Simulation summary

BaCdHN (space group P63mc)
functional: r²SCAN+D3(BJ)
formation energy: -0.3 eV per atom

Al6CuRu2 (space group C2/c)
functional: PBEsol
formation energy: -0.2 eV per atom

PbS3Sn2 (space group P-3m1)
functional: PBEsol
formation energy: -0.5 eV per atom

HfSn3O8 (space group C2/m)
functional: revTPSS
remark: doubtful: it includes the strain energy of another functional's geometry
formation energy: -2.2 eV per atom